* Al8 Mo3 in C2/m, Al excess of 0.2 at.%, monoclinic cell setting with β = 101°: RPBE + transition-state theory with r2SCAN vibrations (remark: the same calculation in r2SCAN missed its lab check on diffusion in compounds; a lower path may exist) activation energy for net-transport (non-tracer) diffusion of whole formula units along the a axis at 300 °C 4.29 eV, log10 of the mass-transport (not tracer) diffusion coefficient of whole formula units in cm²/s at 100 °C along the a axis -59.5, log10 of the mass-transport (not tracer) diffusion coefficient of whole formula units in cm²/s at 300 °C along the a axis -39.2, log10 of the mass-transport (not tracer) diffusion coefficient of whole formula units in cm²/s at 400 °C along the a axis -33.7
* RhSi in P213, 0.2 at.% excess Si: r2SCAN + transition-state theory with r2SCAN vibrations (remark: this method missed its lab check on diffusion in compounds; a lower path may exist) Arrhenius activation energy of the mass-transport diffusion coefficient of complete formula units (not a tracer coefficient) at 300 °C 2.81 eV, base-10 logarithm of the diffusion coefficient for net transport of the compound as whole formula units, non-tracer, in cm²/s, at 100 °C -40.0, base-10 logarithm of the diffusion coefficient for net transport of the compound as whole formula units, non-tracer, in cm²/s, at 300 °C -26.7, base-10 logarithm of the diffusion coefficient for net transport of the compound as whole formula units, non-tracer, in cm²/s, at 400 °C -23.0, frequency factor D0 for net diffusion of complete formula units, not tracer diffusion 0.01 cm²/s, Va of Df.u. (net-transport diffusivity of whole formula units, not tracer) 0.43 atomic volumes
* Pt2Si in I4/mmm, stoichiometric crystal: PBEsol + transition-state theory with r2SCAN vibrations (remark: the same calculation in r2SCAN missed its lab check on diffusion in compounds; a lower path may exist) local Arrhenius slope −kB ∂ln D/∂(1/T) at 300 °C for net-transport, non-tracer D of whole formula units along c 3.85 eV, common logarithm of the c-axis net-transport diffusivity (not the tracer value) of whole formula units in cm²/s at 100 °C -52.1, common logarithm of the c-axis net-transport diffusivity (not the tracer value) of whole formula units in cm²/s at 300 °C -34.0, common logarithm of the c-axis net-transport diffusivity (not the tracer value) of whole formula units in cm²/s at 400 °C -28.9
* Co1 Si1 in P213, stoichiometric compound: RPBE + transition-state theory with r2SCAN vibrations (remark: the same calculation in r2SCAN missed its lab check on diffusion in compounds; a lower path may exist) Arrhenius activation energy of the mass-transport diffusion coefficient of complete formula units (not a tracer coefficient) at 300 °C 3.57 eV, base-10 logarithm of the diffusion coefficient for net transport of the compound as whole formula units, non-tracer, in cm²/s, at 100 °C -48.6, base-10 logarithm of the diffusion coefficient for net transport of the compound as whole formula units, non-tracer, in cm²/s, at 300 °C -31.9, base-10 logarithm of the diffusion coefficient for net transport of the compound as whole formula units, non-tracer, in cm²/s, at 400 °C -27.2
* Al1 Cu1 in C2/m, Cu excess of 0.2 at.%, monoclinic cell setting with β = 125°: RPBE + transition-state theory with r2SCAN vibrations (remark: the same calculation in r2SCAN missed its lab check on diffusion in compounds; leaves out a mechanism that could be faster; a lower path may exist) diffusion activation energy Q in the b direction at 300 °C for net transport of entire formula units (not tracer diffusion) 1.53 eV, log10 Db of whole formula units (Db in cm²/s, net transport along b, not tracer) at 100 °C -21.6, log10 Db of whole formula units (Db in cm²/s, net transport along b, not tracer) at 300 °C -14.5, log10 Db of whole formula units (Db in cm²/s, net transport along b, not tracer) at 400 °C -12.5
* Cu3Al in Pmmn, stoichiometric crystal, with the a axis shorter than b: RPBE + transition-state theory with r2SCAN vibrations (remark: the same calculation in r2SCAN missed its lab check on diffusion in compounds; leaves out a mechanism that could be faster; a lower path may exist) activation energy for net-transport (non-tracer) diffusion of whole formula units along the a axis at 300 °C 1.87 eV, log10 of the mass-transport (not tracer) diffusion coefficient of whole formula units in cm²/s at 100 °C along the a axis -26.2, log10 of the mass-transport (not tracer) diffusion coefficient of whole formula units in cm²/s at 300 °C along the a axis -17.4, log10 of the mass-transport (not tracer) diffusion coefficient of whole formula units in cm²/s at 400 °C along the a axis -14.9
* Al3 Pd2 in P-3m1, stoichiometric compound: PBEsol + transition-state theory with r2SCAN vibrations (remark: the same calculation in r2SCAN missed its lab check on diffusion in compounds; a lower path may exist) local Arrhenius slope −kB ∂ln D/∂(1/T) at 300 °C for net-transport, non-tracer D of whole formula units within the basal plane 2.57 eV, log10 D of whole formula units (D in cm²/s, net transport, not tracer) at 100 °C, perpendicular to the c axis -34.0, log10 D of whole formula units (D in cm²/s, net transport, not tracer) at 300 °C, perpendicular to the c axis -21.9, log10 D of whole formula units (D in cm²/s, net transport, not tracer) at 400 °C, perpendicular to the c axis -18.5
* Ni2 Si1 in Pnma, 0.2 atomic percent excess silicon: RPBE + transition-state theory with r2SCAN vibrations (remark: the same calculation in r2SCAN missed its lab check on diffusion in compounds; a lower path may exist) local Arrhenius slope −kB ∂ln D/∂(1/T) at 300 °C for net-transport, non-tracer D of whole formula units along c 0.92 eV, common logarithm of the c-axis net-transport diffusivity (not the tracer value) of whole formula units in cm²/s at 100 °C -20.4, common logarithm of the c-axis net-transport diffusivity (not the tracer value) of whole formula units in cm²/s at 300 °C -15.4, common logarithm of the c-axis net-transport diffusivity (not the tracer value) of whole formula units in cm²/s at 400 °C -14.3
* Al1 Zr3 in Pm-3m, 0.2 atomic percent excess aluminum: PBEsol + transition-state theory with r2SCAN vibrations (remark: the same calculation in r2SCAN missed its lab check on diffusion in compounds; leaves out a mechanism that could be faster; a lower path may exist) Arrhenius activation energy of the mass-transport diffusion coefficient of complete formula units (not a tracer coefficient) at 300 °C 2.89 eV, base-10 logarithm of the diffusion coefficient for net transport of the compound as whole formula units, non-tracer, in cm²/s, at 100 °C -42.0, base-10 logarithm of the diffusion coefficient for net transport of the compound as whole formula units, non-tracer, in cm²/s, at 300 °C -28.3, base-10 logarithm of the diffusion coefficient for net transport of the compound as whole formula units, non-tracer, in cm²/s, at 400 °C -24.5
* Ru2 Si1 in Pnma, 0.2 atomic percent excess silicon: r2SCAN + transition-state theory with r2SCAN vibrations (remark: this method missed its lab check on diffusion in compounds; a lower path may exist) diffusion activation energy Q in the b direction at 300 °C for net transport of entire formula units (not tracer diffusion) 2.62 eV, log10 Db of whole formula units (Db in cm²/s, net transport along b, not tracer) at 100 °C -37.9, log10 Db of whole formula units (Db in cm²/s, net transport along b, not tracer) at 300 °C -25.5, log10 Db of whole formula units (Db in cm²/s, net transport along b, not tracer) at 400 °C -22.1, D0,b(formula unit), net transport, not tracer 0.003 cm²/s, activation volume of the effective mass-transport diffusion coefficient of complete formula units, non-tracer, ∥ b 0.84 atomic volumes
* HfSi2 in Cmcm, stoichiometric crystal: RPBE + transition-state theory with r2SCAN vibrations (remark: the same calculation in r2SCAN missed its lab check on diffusion in compounds; a lower path may exist) diffusion activation energy Q in the b direction at 300 °C for net transport of entire formula units (not tracer diffusion) 5.65 eV, log10 Db of whole formula units (Db in cm²/s, net transport along b, not tracer) at 100 °C -75.1, log10 Db of whole formula units (Db in cm²/s, net transport along b, not tracer) at 300 °C -48.5, log10 Db of whole formula units (Db in cm²/s, net transport along b, not tracer) at 400 °C -41.1
* Al2Ca in Fd-3m, 0.2 at.% excess Ca: PBEsol + transition-state theory with r2SCAN vibrations (remark: the same calculation in r2SCAN missed its lab check on diffusion in compounds; a lower path may exist) Arrhenius activation energy of the mass-transport diffusion coefficient of complete formula units (not a tracer coefficient) at 300 °C 1.51 eV, base-10 logarithm of the diffusion coefficient for net transport of the compound as whole formula units, non-tracer, in cm²/s, at 100 °C -24.9, base-10 logarithm of the diffusion coefficient for net transport of the compound as whole formula units, non-tracer, in cm²/s, at 300 °C -17.8, base-10 logarithm of the diffusion coefficient for net transport of the compound as whole formula units, non-tracer, in cm²/s, at 400 °C -15.8
* Al3 Os2 in I4/mmm, stoichiometric compound: r2SCAN + transition-state theory with r2SCAN vibrations (remark: this method missed its lab check on diffusion in compounds; a lower path may exist; uses lower magnetic states in which it wasn't relaxed) local Arrhenius slope −kB ∂ln D/∂(1/T) at 300 °C for net-transport, non-tracer D of whole formula units along c 5.84 eV, common logarithm of the c-axis net-transport diffusivity (not the tracer value) of whole formula units in cm²/s at 100 °C -80.0, common logarithm of the c-axis net-transport diffusivity (not the tracer value) of whole formula units in cm²/s at 300 °C -52.4, common logarithm of the c-axis net-transport diffusivity (not the tracer value) of whole formula units in cm²/s at 400 °C -44.8, pre-exponential factor of the net-transport (non-tracer) diffusion coefficient of whole formula units along the c axis 0.1 cm²/s, pressure-derived activation volume Va of the formula-unit mass-transport diffusivity (non-tracer), along [001] 1.12 atomic volumes
* Si3 Ti5 in P63/mcm, 0.2 atomic percent excess titanium: r2SCAN + transition-state theory with r2SCAN vibrations (remark: this method missed its lab check on diffusion in compounds; uses lower magnetic states in which it wasn't relaxed; a lower path may exist) local Arrhenius slope −kB ∂ln D/∂(1/T) at 300 °C for net-transport, non-tracer D of whole formula units along c 3.20 eV, common logarithm of the c-axis net-transport diffusivity (not the tracer value) of whole formula units in cm²/s at 100 °C -46.3, common logarithm of the c-axis net-transport diffusivity (not the tracer value) of whole formula units in cm²/s at 300 °C -31.4, common logarithm of the c-axis net-transport diffusivity (not the tracer value) of whole formula units in cm²/s at 400 °C -27.2, pre-exponential factor of the net-transport (non-tracer) diffusion coefficient of whole formula units along the c axis 0.0006 cm²/s, pressure-derived activation volume Va of the formula-unit mass-transport diffusivity (non-tracer), along [001] 0.63 atomic volumes
* Si2 Zr1 in Cmcm, stoichiometric compound: r2SCAN + transition-state theory with r2SCAN vibrations (remark: this method missed its lab check on diffusion in compounds; a lower path may exist) diffusion activation energy Q in the b direction at 300 °C for net transport of entire formula units (not tracer diffusion) 6.89 eV, log10 Db of whole formula units (Db in cm²/s, net transport along b, not tracer) at 100 °C -91.0, log10 Db of whole formula units (Db in cm²/s, net transport along b, not tracer) at 300 °C -58.5, log10 Db of whole formula units (Db in cm²/s, net transport along b, not tracer) at 400 °C -49.5, D0,b(formula unit), net transport, not tracer 100 cm²/s, activation volume of the effective mass-transport diffusion coefficient of complete formula units, non-tracer, ∥ b 1.03 atomic volumes
* Hf2Si in I4/mcm, 0.2 at.% excess Si: r2SCAN + transition-state theory with r2SCAN vibrations (remark: this method missed its lab check on diffusion in compounds; a lower path may exist) local Arrhenius slope −kB ∂ln D/∂(1/T) at 300 °C for net-transport, non-tracer D of whole formula units along c 4.32 eV, common logarithm of the c-axis net-transport diffusivity (not the tracer value) of whole formula units in cm²/s at 100 °C -62.3, common logarithm of the c-axis net-transport diffusivity (not the tracer value) of whole formula units in cm²/s at 300 °C -42.0, common logarithm of the c-axis net-transport diffusivity (not the tracer value) of whole formula units in cm²/s at 400 °C -36.3, pre-exponential factor of the net-transport (non-tracer) diffusion coefficient of whole formula units along the c axis 0.0001 cm²/s, pressure-derived activation volume Va of the formula-unit mass-transport diffusivity (non-tracer), along [001] 0.99 atomic volumes
* Al1 Au1 in P21/m, Au excess of 0.2 at.%, monoclinic cell setting with β = 92°: RPBE + transition-state theory with r2SCAN vibrations (remark: the same calculation in r2SCAN missed its lab check on diffusion in compounds; a lower path may exist) Arrhenius activation energy at 300 °C of the net-transport (not tracer) diffusivity of whole formula units (across (001)) 0.87 eV, log10 of the net-transport (not tracer) diffusivity of whole formula units in cm²/s at 100 °C (across (001)) -17.3, log10 of the net-transport (not tracer) diffusivity of whole formula units in cm²/s at 300 °C (across (001)) -12.9, log10 of the net-transport (not tracer) diffusivity of whole formula units in cm²/s at 400 °C (across (001)) -11.8
* Al5 W1 in P6322, 0.2 atomic percent excess tungsten: RPBE + transition-state theory with r2SCAN vibrations (remark: the same calculation in r2SCAN missed its lab check on diffusion in compounds; a lower path may exist) local Arrhenius slope −kB ∂ln D/∂(1/T) at 300 °C for net-transport, non-tracer D of whole formula units within the basal plane 2.55 eV, log10 D of whole formula units (D in cm²/s, net transport, not tracer) at 100 °C, perpendicular to the c axis -37.3, log10 D of whole formula units (D in cm²/s, net transport, not tracer) at 300 °C, perpendicular to the c axis -25.3, log10 D of whole formula units (D in cm²/s, net transport, not tracer) at 400 °C, perpendicular to the c axis -21.9
* Al3 Sc1 in Pm-3m, stoichiometric compound: r2SCAN + transition-state theory with r2SCAN vibrations (remark: this method missed its lab check on diffusion in compounds; a lower path may exist) Arrhenius activation energy of the mass-transport diffusion coefficient of complete formula units (not a tracer coefficient) at 300 °C 4.14 eV, base-10 logarithm of the diffusion coefficient for net transport of the compound as whole formula units, non-tracer, in cm²/s, at 100 °C -54.6, base-10 logarithm of the diffusion coefficient for net transport of the compound as whole formula units, non-tracer, in cm²/s, at 300 °C -35.1, base-10 logarithm of the diffusion coefficient for net transport of the compound as whole formula units, non-tracer, in cm²/s, at 400 °C -29.6, frequency factor D0 for net diffusion of complete formula units, not tracer diffusion 20 cm²/s, Va of Df.u. (net-transport diffusivity of whole formula units, not tracer) 1.42 atomic volumes
* Ru2Al3 in I4/mmm, 0.2 at.% excess Al: r2SCAN + transition-state theory with r2SCAN vibrations (remark: this method missed its lab check on diffusion in compounds; a lower path may exist; uses lower magnetic states in which it wasn't relaxed) local Arrhenius slope −kB ∂ln D/∂(1/T) at 300 °C for net-transport, non-tracer D of whole formula units along c 5.17 eV, common logarithm of the c-axis net-transport diffusivity (not the tracer value) of whole formula units in cm²/s at 100 °C -69.3, common logarithm of the c-axis net-transport diffusivity (not the tracer value) of whole formula units in cm²/s at 300 °C -44.9, common logarithm of the c-axis net-transport diffusivity (not the tracer value) of whole formula units in cm²/s at 400 °C -38.2, pre-exponential factor of the net-transport (non-tracer) diffusion coefficient of whole formula units along the c axis 4 cm²/s, pressure-derived activation volume Va of the formula-unit mass-transport diffusivity (non-tracer), along [001] 1.21 atomic volumes
* Ir1 Si1 in Pnma, 0.2 atomic percent excess iridium: PBEsol + transition-state theory with r2SCAN vibrations (remark: the same calculation in r2SCAN missed its lab check on diffusion in compounds; the perfect crystal would probably distort at 0 K; a lower path may exist; the crystal distorts easily, so it may depend on the cell; may not be converged with the cell's size) local Arrhenius slope −kB ∂ln D/∂(1/T) at 300 °C for net-transport, non-tracer D of whole formula units along c 2.70 eV, common logarithm of the c-axis net-transport diffusivity (not the tracer value) of whole formula units in cm²/s at 100 °C -41.6, common logarithm of the c-axis net-transport diffusivity (not the tracer value) of whole formula units in cm²/s at 300 °C -29.0, common logarithm of the c-axis net-transport diffusivity (not the tracer value) of whole formula units in cm²/s at 400 °C -25.4
* Ca1 Si2 in R-3m, stoichiometric compound: PBEsol + transition-state theory with r2SCAN vibrations (remark: the same calculation in r2SCAN missed its lab check on diffusion in compounds; a lower path may exist) local Arrhenius slope −kB ∂ln D/∂(1/T) at 300 °C for net-transport, non-tracer D of whole formula units along c 5.38 eV, common logarithm of the c-axis net-transport diffusivity (not the tracer value) of whole formula units in cm²/s at 100 °C -69.4, common logarithm of the c-axis net-transport diffusivity (not the tracer value) of whole formula units in cm²/s at 300 °C -44.0, common logarithm of the c-axis net-transport diffusivity (not the tracer value) of whole formula units in cm²/s at 400 °C -37.0
* Al3Ni in Pnma, 0.2 at.% excess Al: r2SCAN + transition-state theory with r2SCAN vibrations (remark: this method missed its lab check on diffusion in compounds; leaves out a mechanism that could be faster; a lower path may exist) activation energy for net-transport (non-tracer) diffusion of whole formula units along the a axis at 300 °C 2.70 eV, log10 of the mass-transport (not tracer) diffusion coefficient of whole formula units in cm²/s at 100 °C along the a axis -37.9, log10 of the mass-transport (not tracer) diffusion coefficient of whole formula units in cm²/s at 300 °C along the a axis -25.1, log10 of the mass-transport (not tracer) diffusion coefficient of whole formula units in cm²/s at 400 °C along the a axis -21.6, a-axis Arrhenius prefactor of the formula-unit diffusivity for net mass transport, non-tracer 0.04 cm²/s, Va of Df.u. parallel to the a-axis (net-transport diffusivity of whole formula units, not tracer) 0.51 atomic volumes
* La1 Si2 in I41/amd, 0.2 atomic percent excess silicon: r2SCAN + transition-state theory with r2SCAN vibrations (remark: this method missed its lab check on diffusion in compounds; leaves out a mechanism that could be faster; a lower path may exist) local Arrhenius slope −kB ∂ln D/∂(1/T) at 300 °C for net-transport, non-tracer D of whole formula units along c 2.97 eV, common logarithm of the c-axis net-transport diffusivity (not the tracer value) of whole formula units in cm²/s at 100 °C -41.2, common logarithm of the c-axis net-transport diffusivity (not the tracer value) of whole formula units in cm²/s at 300 °C -27.2, common logarithm of the c-axis net-transport diffusivity (not the tracer value) of whole formula units in cm²/s at 400 °C -23.3, pre-exponential factor of the net-transport (non-tracer) diffusion coefficient of whole formula units along the c axis 0.09 cm²/s, pressure-derived activation volume Va of the formula-unit mass-transport diffusivity (non-tracer), along [001] 1.51 atomic volumes